Computed values

According to BEEF-vdW on rescaled rev-vdW-DF2 geometries, substitutional Ti at the Si site 3.3 Å below the Ni/Si-terminated NiSi(010) surface (lattice constants ordered b < a < c) (remark: the same calculation in rev-vdW-DF2 missed its lab check on pure metals) has a Ti_Si defect formation energy with chemical potentials from solid Ti and solid Si of 0.43 eV and an energy change on moving the impurity to this site from an equivalent site 5.0 Å below the surface of -0.30 eV.

According to r²SCAN ΔSCF on r²SCAN+rVV10 geometries, a Pt atom (in C3H9Pt; bonded to 3 C, and to 2 Si and Ti of the surface) of reacted Pt(MeCp)Me3 (split into C3H9Pt (on Si and Ti) and C6H7 (on Ti)) on bare C54-TiSi2(001) (coverage 0.64 per nm²) (remark: not checked against measurements; the thin slab distorts; the surface is metastable, as it has a lower form; other products may be lower; less sure for a transition metal in a compound) has a core-level Pt 4f7/2 binding-energy shift (relative to Pt bonded to 8 C in gaseous Pt(MeCp)Me3, after adding the adsorbate-free surface's work function) of -2.15 eV, an initial-state part of the Pt 4f7/2 shift (relative to Pt bonded to 8 C in gaseous Pt(MeCp)Me3, after adding the adsorbate-free surface's work function) of 0.53 eV and a final-state (screening) part of the Pt 4f7/2 shift (relative to Pt bonded to 8 C in gaseous Pt(MeCp)Me3, after adding the adsorbate-free surface's work function) of -2.68 eV.

At the HSE06 (relaxed in HSE06) level, N on O's site in amorphous In-Ga-Zn oxide (In:Ga:Zn = 4:2:3) (at an O site originally bonded to Ga at 1.85 Å, Zn at 1.87 Å, In at 2.14 Å) (remark: a learned potential made the glass; not checked against measurements, and a related check on crystals missed; one site in one model) shows a correlation energy U including structural relaxation of 0.09 eV.

According to ωB97M-V/C-PCM//B3LYP-D4, the aqueous cleavage of the Si-N bond of SiF3-NHSiH3 (a cluster model of silicon nitride) by HF2⁻ with NH4⁺ (3 further explicit waters, etchant at 1 mol/L, its parts already together, associative path) (remark: this method missed its lab check; the change with temperature is unreliable; rough, as its top isn't a saddle; ωB97M-V's Si-N barriers are far below those from measured etch rates) has a common logarithm of the transition-state theory (TST) rate per bond per second with 1 molar pre-associated etchant at 80 °C of 6.4.